CuAu-I-type PdMn, at 300 K / DFT-r2SCAN / median mean free path of heat-carrying phonons 14 nm / median phonon group velocity (heat-carrying modes) 2.2 km s⁻¹ / median phonon lifetime (heat-carrying modes) 7.0 ps
Sr2MnWO6 [P21/c], at 300 K / r2SCAN+U / median mean free path of heat-carrying phonons 22 nm / median phonon group velocity (heat-carrying modes) 2.8 km s⁻¹ / median phonon lifetime (heat-carrying modes) 8.0 ps